Calculated properties

With DFT-PBEsol, we obtain for Ba2ZrPtO6 (space group Fm-3m) an average volume per atom of 13.6 Å^3/atom.

With DFT-PBEsol, we obtain for Zr2VRh (space group P4/mmm) an average volume per atom of 17.3 Å^3/atom.